Simulation summary

r2SCAN+rVV10 gives bismuth indium telluride (BiInTe3) (P21/m, #11) (remark: elastically unstable) an elastic constant C46 of 2.3 GPa.